Calculated properties

monoclinic CdPbSr2Cl8 (P2/m) by HSE06 → calculated bandgap energy 4.9 eV
orthorhombic MnSeO4 (Pmn21) by HSE06 → calculated bandgap energy 4.0 eV
monoclinic BiLi3Br6 (C2) by r²SCAN+rVV10 → calculated lowest direct bandgap 3.72 eV, calculated electronic band gap Eg with SOC included 2.68 eV
monoclinic PuU2Ba3S9 (C2/m) by r²SCAN+rVV10 → electronic density of states N(EF) with SO coupling 0.49 per eV per atom